Compound, Space group, System, Theory, Result
HfBeB, P63/mmc, -, r2SCAN, shear elastic modulus 173 GPa; modulus of elasticity 397 GPa
ScAuSi, P-6m2, (10-13) surface, r2SCAN+rVV10, surface energy per unit area 1.70 J/m2